DFT results

adsorbate-free Ta(110), surface Ta atom (bonded to 10 Ta, and to Cl of the adsorbate; 0.1 Å above the adsorbate-free surface's top heavy atom; one of 6 alike) beside reacted SiCl4 (split into ClSi (on Ta) and 3 × Cl (on Ta)), coverage 0.81 per nm²
functional: r2SCAN on r2SCAN+rVV10 geometries
remark: other products may be lower
ground-state q_Bader(Ta): 0.06 e
Ta Bader charge (core-hole state, incl. hole charge): -0.62 e
range of initial-state Ta 4f7/2 core-level shifts among like atoms (max − min): 0.20 eV

monoclinic (P21/c) ZrO2 with Ge on 3.12% of the cation sites and Ce on 3.12% of the cation sites, stress-free, one quasi-random Zr30GeCeO64 cell
functional: HSE06 on r2SCAN+rVV10 geometries
remark: not checked against measurements
total energy difference with respect to the polar Pca2_1 polymorph: -55.2 meV per formula unit

AlN (101̄0) surface, otherwise clean, reaction SiH4(g) + NH2* → NH(SiH3)* + H2(g) (exchange with a surface group; the two bonds swap partners) at a surface Al atom, a neighbouring N bears H, 1.23 nm² cell
functional: ωB97M-V//r2SCAN+rVV10
remark: not checked against measurements; other bonds change too
ΔE_rxn from the separated reactants to the separated products: -0.85 eV
energy change from separated reactants to products still adsorbed on the surface: -1.11 eV
energy needed to release the adsorbed product into the gas phase: 0.25 eV

germanium dangling bond with two Si back-bonds and one Ge back-bond near the SiO₂/Si₀.₂₅Ge₀.₇₅(001) interface, Si₀.₂₅Ge₀.₇₅ relaxed, 1.4 Å into the Si0.25Ge0.75 from interface 1, total charge 0, reaction: Ge• + HCl → Ge-Cl + H
functional: LC-ωPBE
remark: one path at one site in one model; not checked against measurements
reaction energy ΔEr with non-interacting reactants and non-interacting products: 1.51 eV

reaction H2* + I* → HI* + H* on Al-terminated Al3Ta(110) precovered with 6.5 I per nm², 1.4 nm² cell
functional: harmonic transition-state theory on RPBE//rev-vdW-DF2
remark: the layer rearranges into a higher form than its reference, and a lower one may exist; an adsorbed state may be short-lived; the layer has a lower arrangement that the search missed; only an estimate, as no saddle converged
log10 of the site-normalized forward rate constant in s⁻¹ at unit coverages, 200 °C: -1.1
log10 of the site-normalized forward rate constant in s⁻¹ at unit coverages, 300 °C: 0.8
log10 of the site-normalized forward rate constant in s⁻¹ at unit coverages, 400 °C: 2.1

the aqueous cleavage of the Sn-O bond of Sn(OH)3-OZn(OH)(H2O)2 (a cluster model of an oxide of In, Ga, Zn or Sn, such as IGZO or ITO) by HF with H3O⁺, 3 further explicit waters, etchant at 1 mol/L, its parts already together, a path on which the metal first binds the new group
functional: r2SCAN-D4/SMD//B3LYP-D4
remark: this method missed its lab check; the metal has fewer neighbors than in many solids, so may react far more easily than its film; the metal may hold too few waters; ωB97M-V's barriers on metals are below measured ones; forms with a further bridge, which can be much lower, were left out
largest free energy barrier at 25 °C measured from the reactants or any preceding minimum: 36.5 kJ mol⁻¹
common logarithm of the transition-state theory (TST) rate per bond per second with 1 molar pre-associated etchant at 25 °C: 6.4

adsorbate-free Cu(111), C atom (in C2H6N; bonded to 3 H and N; one of 2 alike) of reacted Sn(NMe2)4 (split into C6H18N3Sn (on Cu) and C2H6N (on Cu)), coverage 0.67 per nm²
functional: PBEsol ΔSCF on r2SCAN+rVV10 geometries
remark: not checked against measurements; other products may be lower
vacuum-referenced C 1s binding-energy shift (using the adsorbate-free surface work function) relative to C bonded to 3 H and N in gaseous Sn(NMe2)4: -1.10 eV

reaction PtO(Cp)* → PtO* + (Cp)* on Pt(111)
functional: harmonic transition-state theory on optB88-vdW//rev-vdW-DF2
remark: the same calculation in rev-vdW-DF2 missed its lab check on barriers; an adsorbate's ring lies on the surface, and has nearly left its metal
log10(kf/s⁻¹) at 200 °C: 6.1
log10(kf/s⁻¹) at 300 °C: 7.4
log10(kf/s⁻¹) at 400 °C: 8.3

V_O + H near the interface of a-Al₂O₃ on bixbyite In₂O₃(001), 5.2 Å into the amorphous Al2O3 from interface 1
functional: r2SCAN
remark: one site in one model; the defect moves or rebonds away from this site; a lower structure may be missing; the passivant doesn't stay bonded at the defect; includes a wider rearrangement of the stack; its depth differs with its charge; not checked against measurements
hydrogen binding energy (positive when bound, relative to the free atom) for a charge-conserving reaction at q = +2: -0.15 eV

HfO2 in Pca21, Si on Hf's site next to interstitial O, charge +1, spin 1/2, about C1 symmetry, nucleus: O with 1 O at 1.31 Å, 1 Si at 1.81 Å and 1 Hf at 2.87 Å, part of the defect and with the most spin
functional: HSE06
remark: the electron may be partly the host's own
isotropic part of the ¹⁷O hyperfine tensor: -55.3 MHz
¹⁷O dipolar hyperfine coupling T (A∥ = a_iso + 2T): -101 MHz
e²qQ/h for ¹⁷O: 13.2 MHz
η_EFG: 0.87
spin-up minus spin-down electron count in the atom's Voronoi cell: 0.560 electrons
integrated s spin density inside the atomic PAW sphere: 0.010 electrons

Al(CH₃)₃* → Al(CH₃)₂* + CH₃* over IrAl(110) terminated by Al and Ir, CH₂CHCH₂ precoverage 2.9 nm⁻², 1.02 nm² cell
functional: harmonic transition-state theory on optB88-vdW//rev-vdW-DF2
remark: the same calculation in rev-vdW-DF2 missed its lab check on clean surfaces' barriers; a bond is so stretched that an adsorbate may be little more than its pieces; an adsorbed state may be short-lived; it may split as it lands; no saddle, as the path falls straight to the products
log10(kf/s⁻¹) at 200 °C: 11.7
log10(kf/s⁻¹) at 300 °C: 11.8
log10(kf/s⁻¹) at 400 °C: 12.0

adsorbate-free Ge(001)-(2×1), reaction In (adatom) + Ge (top layer) → In (top layer) + Ge (adatom) (an adatom's exchange into the top layer), 2.56 nm² cell
functional: r2SCAN+rVV10
zero-point energy correction to the activation energy: -0.02 eV
ZPE contribution to the reaction energy ΔE: 0.00 eV

bixbyite scandium oxide, vacancy–F defect pair (V_O–F_O), charge -1, atom: Sc with 4 O at 2.05 to 2.22 Å and 1 F at 2.55 Å, 2.0 Å from the defect
functional: PBEsol ΔSCF on r2SCAN geometries
remark: such values missed their lab check, which had only other elements
Sc 2p core-level shift relative to the same site in the perfect crystal: -2.32 eV
ΔEB(Sc 2p) relative to the perfect-crystal Sc site average: -2.35 eV

initially bare GaAs(110), after adsorbing 5.9 H per nm², 1.35 nm² cell
functional: r2SCAN+rVV10
pre-modification mean Bader charge of surface Ga that becomes bonded to 1 added H: 0.68 e
mean net atomic charge (Bader) after modification, surface Ga with 1 added H neighbors: 0.88 e
initial mean bond distance to back-bonded As neighbors, intact bonds, for surface Ga that takes up 1 added H: 2.416 Å
average length of the unbroken Ga–As back bonds after surface modification, for surface Ga atoms with 1 added H attached: 2.459 Å

(001)-oriented Si₀.₅Ge₀.₅ (2×1 surface, H-capped apart from the active site), band of the rock of GeH3 bonded to Si (mixed with the motion of the slab's own bonds; 4 modes per cell) at the reacting site after the step Ge2H6(g) → GeH3* + GeH3* (at the two atoms of one dimer (bare Si and bare Si)), 2.5 nm² cell
functional: r2SCAN+rVV10
remark: not checked against measurements; the product may have lower forms
per-cell infrared absorption intensity for light polarized normal to the surface: 0.8 km/mol

pristine GaN(101̄0), surface N atom (bonded to 3 Ga, and to In of the adsorbate; level with the adsorbate-free surface's top heavy atom) beside intact adsorbed InMe3, coverage 1.01 per nm²
functional: r2SCAN on r2SCAN+rVV10 geometries
remark: at best metastable, as a reacted form is lower
ground-state q_Bader(N): -1.57 e
N Bader charge (core-hole state, incl. hole charge): -1.32 e

hydrogen interstitial defect in amorphous In-Si-Zn oxide of metal composition In:Si:Zn = 3:1:2, mean over samples
functional: HSE06 (relaxed in HSE06) + transition-state theory with r2SCAN prefactors
remark: a learned potential made the glass; the activation energy is too high, to judge by measurements on In-Ga-Zn oxides
log₁₀ Dq (cm² s⁻¹), q = +1, at 100 °C: -17.5
log₁₀ Dq (cm² s⁻¹), q = +1, at 200 °C: -14.1
log₁₀ Dq (cm² s⁻¹), q = +1, at 300 °C: -11.9
log₁₀ Dq (cm² s⁻¹), q = +1, at 400 °C: -10.4

HZO in Pc, #7, Si–Al defect pair (Si_Hf–Al_Zr), polar orthorhombic phase, Hf and Zr in alternate (001) planes, charge 0, spin 1/2, about C1 symmetry, nucleus: O with 1 Si at 1.86 Å, 1 Hf at 2.10 Å and 1 Zr at 2.25 Å, 2.23 Å from the atom with the most spin
functional: HSE06
remark: a lower, rearranged state exists
smallest-magnitude principal value of the ¹⁷O hyperfine tensor: -9.58 MHz
¹⁷O principal hyperfine coupling constant (middle by magnitude): -10.3 MHz
largest-magnitude principal value of the ¹⁷O hyperfine tensor: -129 MHz
core spin-polarisation contribution to A_iso(¹⁷O): 33.6 MHz

indium zinc oxide (amorphous, 2 In per 1 Zn), O atom (neighbours In at 2.13 Å (which has 6 O), In at 2.17 Å (6 O), In at 2.17 Å (5 O); 2.62 Å from the defect) at an O vacancy holding two H (charge 0; as two H on metals; the missing O was bonded to 2 In and 2 Zn; nearest metals Zn at 2.1 Å, In at 2.3 Å, In at 2.5 Å, In at 3.0 Å and Zn at 3.3 Å)
functional: r2SCAN
remark: not checked against measurements; a learned potential made the glass; includes a lasting rearrangement of the glass; with the core hole its sign may differ
O 1s XPS binding energy shift (initial-state approximation) referenced to the mean of all O sites in the defect-free film: -0.72 eV
initial-state O 1s core-level binding energy shift relative to the same atom in the defect-free structure: -0.69 eV

bare Rh(111) substrate, ordered monolayer of the phosphonic acid C6H6F9O3P (R-PO(OH)2 → RPO3H* + ½ H2, R = 1H,1H,2H,2H-perfluorohexyl), 2.68 molecules per nm², 1 per cell
functional: r2SCAN+rVV10 on rev-vdW-DF2 geometries
remark: this kind of calculation missed its lab check; such changes were mostly too negative
coating-induced work function change: -0.02 eV

the gas-phase dissociation Zr(NCO)(NMe2)3 → Zr(NMe2)3 + NCO
functional: ωB97M-V//ωB97X-D3(BJ)
remark: not checked against measurements
bond dissociation energy D_0: 5.46 eV

HfSiO4 in I41/amd, Mn on Hf's site, charge -2, spin 5/2, about D2d symmetry
functional: HSE06
net unpaired spin on all hafnium atoms combined: 0.01 electrons
net unpaired spin on all manganese atoms combined: 4.69 electrons
net unpaired spin on all oxygen atoms combined: 0.28 electrons
net unpaired spin on all silicon atoms combined: 0.02 electrons

magnesium zinc oxide MgZnO₂ in Pmc2₁, #26, Mo incorporated on the Zn sublattice (Mo_Zn), an ordered alloy
functional: DD-RSH-CAM
E_ZPL (electron capture, initial charge +3): 3.42 eV
structural relaxation energy after a defect of charge +3 captures an electron: 1.20 eV
mean energy of the phonons coupled to electron capture by a center of charge +3: 94 meV
classical barrier for electron capture by multiphonon emission at a center of charge +3: 1.03 eV
peak emission energy Eem for electron capture at charge +3 (if radiative): 2.22 eV
luminescence band width at room temperature for capture of an electron by the defect with charge +3: 0.81 eV

the aqueous cleavage of the Si-O bond of Si(OSiH3)3-OH (a cluster model of SiO2) by HO2⁻ (keeping its O-O bond), 3 further explicit waters, etchant at 1 mol/L, associative path
functional: LC-ωPBE-D3(BJ)/SMD//B3LYP-D4
remark: this method missed its lab check
log10 k (Eyring, per bond, k in s⁻¹, 25 °C, 1 M etchant): 0.1